Computed values

According to PET-OMat-S (machine-learned potential), Cu2NiSn2 (P-6m2) (remark: without LO-TO splitting) has a highest phonon wavenumber at q = 0 (without LO–TO splitting) of 234 1/cm.
According to r2SCAN+D3(BJ), Sb6S3Se2Te4 (Cm) (at 3 GPa) (remark: without LO-TO splitting) has a highest phonon wavenumber at q = 0 (without LO–TO splitting) of 257 1/cm.